compound	space group	functional	result
Na₂Ag₂ThTe₄	C2/m, #12	r²SCAN+rVV10	formation energy -0.9 eV per atom
Sn(SO₃)₂ (tin(IV) sulfite)	P2₁/c, #14	r2SCAN	electrons per atom (filled shells, Sn 5s) 0.7; band centre from the valence band top (filled shells, Sn 5s) -8.77 eV; electrons per atom (filled shells, Sn 5p) 1.0; band centre from the valence band top (filled shells, Sn 5p) -6.43 eV; electrons per atom (filled shells, S 3p) 2.1; band centre from the valence band top (filled shells, S 3p) -5.29 eV
AuIr2Te4	Fd-3m	r²SCAN+rVV10	colour CIELAB (L*) 70; colour CIELAB (a*) 4; colour CIELAB (b*) -3; colour CIELAB (C*) 5
Pd₉Zn₂Bi	P4/mmm, #123	r2SCAN	interband ε2 (0.5 eV) 78; interband ε2 (0.75 eV) 52; interband ε2 (1 eV) 44; interband ε2 (1.25 eV) 38; interband ε2 (1.5 eV) 39; interband ε2 (2 eV) 26
Sn₇SBr₁₂	R3̄, #148	r²SCAN+rVV10	energy above hull 70 meV/atom; cohesive energy 2.99 eV/atom; density 4.45 g/cm³; formation energy with spin-orbit coupling -0.719 eV/atom
Zr8Co2Zn	C2/m	r2SCAN	formation energy -0.1 eV per atom
TiNbSi₂Sb₂	P4mm, #99	r2SCAN	bulk modulus 129 GPa
Ca2MgPt4Sb3	P-4m2	r2SCAN	unscreened plasma energy of free electrons 4.45 eV; least unscreened plasma energy over polarisations 4.37 eV; lowest plasmon 13.74 eV; plasmonic quality −ε1/ε2 at 633 nm 0.32; sunlight absorbed by an opaque piece 44 %; daylight through a 10 nm film 43 %
KBaVO₄	Pnma, #62	r2SCAN	r2SCAN gap without the coupling 4.41 eV
Ir₂Zn₆Ga	C2/m, #12	r2SCAN	formation energy -0.2 eV per atom
SrCuAs	I4₁md, #109	r2SCAN	mean Bader basin volume (Sr) 18.9 Å³; mean Bader basin volume (Cu) 18.7 Å³; mean Bader basin volume (As) 29.4 Å³
Ca3Ag8Zn3	Immm	r2SCAN	electrons per atom (filled shells, Ag 4d) 9.9; band centre from the Fermi level (filled shells, Ag 4d) -5.04 eV; electrons per atom (filled shells, Zn 3d) 10; band centre from the Fermi level (filled shells, Zn 3d) -7.59 eV
CaFe₂I₈	C2/m, #12	r²SCAN+U+rVV10	electron effective mass 6.00 electron masses
La₃Mg₅	Cmmm, #65	r2SCAN	nearest neighbours (La–Mg) 3.24 Å; nearest neighbours (Mg–Mg) 3.31 Å
La₂Pt₃Ga₅	Ibam, #72	r2SCAN	mean Bader charge (La) 1.60 e; mean Bader charge (Pt) -1.34 e; mean Bader charge (Ga) 0.17 e
Mg₂Ir₃Ge	R3̄m, #166	r2SCAN	field gradient Vzz (Mg) -1.03 ×10²¹ V/m²; field gradient's asymmetry (Mg) 0.00; quadrupole coupling size (Mg) 4.97 MHz; highest NQR line (Mg) 1.49 MHz; field gradient Vzz (Ge) -10.8 ×10²¹ V/m²; field gradient's asymmetry (Ge) 0.00